When CaO2 (space group #205) is calculated with HSE06 hybrid DFT, the calculated band gap E_g is 5.7 eV.